DFT results

Formula	Space group	System	Theory	Remark	Result
aqueous Si(OH)F₂-CH₂SiH₃ + HF reaction (Si-C cleavage, SiC or SiCO cluster model)	-	3 further explicit waters, etchant at 1 mol/L, associative path	r2SCAN-D4/SMD//B3LYP-D4	this method missed its lab check; the change with temperature is unreliable	lg(k/s⁻¹) per bond from Eyring theory at 80 °C and c(etchant) = 1 mol/L -7.9
alpha-quartz SiO2	P3221	P on O's site, net spin 2 μB at charge +1 and 1 μB at charge 0	HISS	the spin is unsure; this method missed its lab check	donor level (+/0) above E_v 2.96 eV; donor level (+/0) below E_c 6.01 eV
reaction Rh(EtCp)(cod)* → Rh(cyclo[CH2CH2CHCHCH2CHCHCH])(EtCp)* + H* on Rh(111)	-	cod: 1,5-cyclooctadiene	rev-vdW-DF2	this method missed its lab check	activation energy from the adsorbed reactant 0.65 eV; apparent activation energy relative to the gas-phase reactant -0.91 eV
a free-standing (-111) film of 5 cation layers cut from monoclinic (P21/c) Hf0.5Zr0.5O2	-	Hf and Zr in alternate planes, with 1 × (O replaced by 2 F) on each face per 44 Å² cell	PBEsol on r2SCAN+rVV10 geometries	not checked against measurements	surface energy per unit area (mean of both faces, relative to the crystal and free HF and H2O at 0 K) 0.32 J m⁻²; formation energy relative to bulk monoclinic P21/c and gas-phase HF and H₂O at 0 K 87.4 meV per cation; oxygen-to-fluorine substitution energy of the bare film per O replaced by 2 F (reactant HF, byproduct H₂O, negative if favorable) -2.218 eV; abs(E_vac(top face) − E_vac(bottom face)) 0.08 eV
amorphous multicomponent oxide with In, Ga and Zn cations in a mole ratio of 3:1:1	-	Zn atom (neighbours O at 1.88, 1.90, 2.05 and 2.07 Å; nearest metal Zn at 2.76 Å), defect-free, quenched sample 2	LAK ΔSCF on r2SCAN geometries	not checked against measurements; a learned potential made the glass	E_B(Zn 2p) − ⟨E_B(Zn 2p, defect-free film)⟩ -0.15 eV
H/Si₀.₅Ge₀.₅(001)-(2×1) (covered except at the reacting site)	-	band of the umbrella of SiH3 bonded to Si (2 modes per cell) at the reacting site after the step Si2H6(g) → SiH3* + SiH3* (at the two atoms of one dimer (bare Si and bare Si)), 2.5 nm² cell	r2SCAN+rVV10	not checked against measurements; this method's intensities are noisy on Si and Ge, and weak ones by twofold or more; the product may have lower forms	I_IR per cell (E ⊥ surface) 200 km/mol
gas-phase dissociative ionization e⁻ + GeEtCl2 → GeEtCl⁺ + Cl + 2 e⁻	-	-	PBE0-D3(BJ)//ωB97X-D3(BJ)	not checked against measurements	E_th (thermochemical, 0 K) 11.12 eV
bare Ru(0001) surface	-	Mo atom (in Cl2Mo; bonded to 2 Cl, and to 4 Ru of the surface) of the adsorbed product of the step MoCl3* → MoCl2* + Cl* (earlier: MoCl5 dissociates at its bond to Cl, then the fragment gives Cl to the face), coverage 0.99 per nm²	RPBE ΔSCF on r2SCAN+rVV10 geometries	not checked against measurements; the product may have lower forms; less sure for a transition metal in a compound	Mo 3d5/2 core-level shift vs. Mo bonded to 6 C in gaseous molybdenum hexacarbonyl (adsorbate-free surface work function added) -1.81 eV
ZrCl₄ adsorbed on Cl-terminated Si(100)-(2×1) with one Cl per dimer atom	-	coverage 0.85 per nm², intact	RPA@PBEsol//r2SCAN+rVV10	not checked against measurements	E_ad (negative values indicate attraction to the surface) -0.29 eV
an isolated pair of neutral Ti and Os atoms	-	lowest electronic state found, relative to the separate atoms	scalar-relativistic Hartree-Fock	not checked against measurements	pair potential V(r) at r = 0.3 Å 9373.9 eV; pair potential V(r) at r = 0.35 Å 6267.7 eV; pair potential V(r) at r = 0.4 Å 4286.0 eV; pair potential V(r) at r = 0.45 Å 3000.9 eV; pair potential V(r) at r = 0.5 Å 2156.1 eV; pair potential V(r) at r = 0.6 Å 1184.7 eV
monoclinic HfO₂	#14	Fe interstitial, charge 0, spin 1, about C1 symmetry, nucleus: O with 3 Hf at 2.06 to 2.11 Å, 2.41 Å from the atom with the most spin	DFT-HSE06	-	isotropic ¹⁷O HFCC -10.9 MHz; ¹⁷O anisotropic HFCC A_aniso (A∥ = A_iso + 2A_aniso) -2.03 MHz; nuclear quadrupole coupling constant of ¹⁷O -0.98 MHz; asymmetry parameter η 0.88; net unpaired spin inside the atomic Voronoi polyhedron 0.009 electrons; integrated s spin density inside the atomic PAW sphere 0.003 electrons
aqueous conversion of [Ce(H2O)8]³⁺ (square antiprismatic, doublet) to [Ce(H2O)7]³⁺ (capped octahedral, doublet)	-	balanced by liquid water	ωB97M-V/SMD//B3LYP-D4 with no outer waters	not checked against measurements	standard Gibbs free energy change at 25 °C 10.2 kJ/mol
InGaZnO₄ (amorphous)	-	Zn atom (bonded to 4 O; 3.84 Å from the defect) at an O vacancy (charge 0; the missing O was bonded to 1 Ga and 2 Zn; nearest metals Zn at 1.6 Å, Ga at 1.7 Å, Zn at 1.8 Å, Zn at 2.7 Å and Zn at 3.3 Å)	DFT-r2SCAN	such values missed their lab check; a learned potential made the glass	⁶⁷Zn quadrupolar coupling constant C_Q 23.7 MHz; electric field gradient asymmetry parameter 0.57
gas-phase reaction NbCl4 → NbCl3 + Cl	-	-	a collision-limit estimate on PBE0-D3(BJ)	not checked against measurements	log₁₀ of the upper-bound high-pressure-limit rate coefficient in s⁻¹ at 200 °C -27.1; log₁₀ of the upper-bound high-pressure-limit rate coefficient in s⁻¹ at 300 °C -19.4; log₁₀ of the upper-bound high-pressure-limit rate coefficient in s⁻¹ at 400 °C -14.0
F on O's site in amorphous In-Ga-Zn oxide (In:Ga:Zn = 1:4:1)	-	at an O site originally bonded to Ga at 1.81 Å, Ga at 1.93 Å, Ga at 1.94 Å, Fermi level at the conduction band minimum, against ½F2 and ½O2	DD-PBE0	a learned potential made the glass; not checked against measurements; one site in one model	defect formation energy E^f[X^q] for q = +1 0.21 eV
surface reaction SiI₂CH₂CHCH₂* → SiICH₂CHCH₂* + I* on the Si-terminated PtSi(011) surface (axes b < a < c)	-	-	r2SCAN+rVV10//rev-vdW-DF2	the same calculation in rev-vdW-DF2 missed its lab check	activation energy from the adsorbed reactant 0.19 eV
Mg-doped tetragonal (P42/nmc) Hf₀.₅Zr₀.₅O₂ with Mg on 3.12% of cation sites and compensating vacancies on 1.56% of O sites	-	clamped to the polar phase's (111) plane at +2% biaxial strain, in its own lowest orientation, one quasi-random Zr16Hf15MgO63 cell	HSE06 on r2SCAN+rVV10 geometries	not checked against measurements; the tetragonal cell is distorted, and is tetragonal only on average	theoretical E_g (counting any defect levels) 5.68 eV
substitutional Hf at the Ni site 0.5 Å below the Ni/Si-terminated NiSi(111) surface	-	axes b < a < c	BEEF-vdW on rescaled rev-vdW-DF2 geometries	the same calculation in rev-vdW-DF2 missed its lab check on pure metals; metastable, as a structure with a displaced host atom lies lower; reference state: metastable, as a structure with a displaced host atom lies lower	E_seg (vs. equivalent site 4.0 Å deep, negative when this site is preferred) -1.58 eV
an isolated pair of neutral Ti and As atoms	-	lowest electronic state found, head-on collision, by centre-of-mass energy	scalar-relativistic Hartree-Fock	not checked against measurements	internuclear separation at closest approach for E = 3000 eV 0.3739 Å
pseudomorphic V overlayer on bare TiN(111)-Ti	-	2 monolayers	r2SCAN+rVV10	the slab's magnetism may be an artefact	E_vac − E_F 3.68 eV; d_min(first layer–Ti_sub) 2.68 Å; net Bader charge per atom of the first layer -0.20 e; top-layer spin magnetic moment per atom (Hirshfeld, absolute value) 2.23 Bohr magnetons; surface d-band center vs. E_F, top layer 0.85 eV
gaseous GeMe3(SiCl3)	-	name: trimethyl(trichlorosilyl)germane	ωB97M-V//ωB97X-D3(BJ)	-	Cl(3p) character of the hole left by vertical ionisation 34 %; Ge(4p) character of the hole left by vertical ionisation 24 %; C(2p) character of the hole left by vertical ionisation 13 %; Si(3p) character of the hole left by vertical ionisation 12 %; Si(3s) character of the hole left by vertical ionisation 6 %; H(1s) character of the hole left by vertical ionisation 5 %
a shorted capacitor of polar (Pca21) Hf0.5Zr0.5O2 (001) between Ti-ended TiN(111) electrodes	-	8 cation planes thick, ordered alloy, rock-salt TiN strained to fit the film, abrupt single-domain model, polarization counted from cubic fluorite, with 1 O added for each outermost cation at its top interface, polarized away from the top interface, at the interface that the polarization points toward	r2SCAN+rVV10	not checked against measurements; the film became distorted at an interface; the film reconstructed here	vertical distance between the outermost film cations and the electrode's surface plane 2.64 Å; buckling Δz of the first electrode plane 0.19 Å; Q_Bader/A of the electrode's nearer half 5.91 e/nm²; average net Bader charge of the outermost O in the film -1.41 e; maximum protrusion of film oxygen beyond the film's outermost cations 1.56 Å
MoSi₂	#139	randomly distributed Mo vacancies, 12.2 per 100 lattice sites, or 37% of the Mo sites, atoms at rest, averaged over directions	r2SCAN + Kubo-Greenwood on PBEsol geometries	not checked against measurements; the true value may be far higher, owing to localization; the host has few or slow carriers, so it may be off severalfold; many defects may have changed form on relaxing	electrical resistivity in the T → 0 limit 458 μΩ·cm; ratio of residual resistivity ρ_0 to defect content 38 μΩ cm per % of sites
an adlayer of atomic H on Ir(211)	-	1.09 nm² cell	r2SCAN+rVV10//rev-vdW-DF2	-	E_form per adsorbate (mean, 16.4 nm⁻², H₂(g) reference) -0.64 eV; E_form per adsorbate (mean, 20.1 nm⁻², H₂(g) reference) -0.60 eV; E_form per adsorbate (mean, 21.9 nm⁻², H₂(g) reference) -0.59 eV; E_form per adsorbate (mean, 23.8 nm⁻², H₂(g) reference) -0.56 eV